We ran r²SCAN on Ta at the Σ17 (410)[001] symmetric tilt grain boundary in fcc Cu (substituting on the most compressed Cu site, one solute atom per 0.79 nm²) (remark: this method missed its lab check) and found that its segregation energy ΔE_seg from a bulk Cu substitutional site (negative if bound) is 0.69 eV.